| formula | symmetry | functional | mixing energy relative to HgGa₂Te₂Se₂ and HgAl₂Te₂Se₂ in the P1 structure [meV atom⁻¹] |
|---|---|---|---|
| AlGaHgSe₂Te₂ | P1 | HSE06 hybrid DFT | 2.132 |